The point defect Al_Ge in Ga₂GeN₄Zn (No. 31) was studied in r2SCAN, against HSE06's band edges, where its acceptor level position above Ev equals 0.28 eV and its deepest defect level measured from the nearest band edge equals 0.28 eV.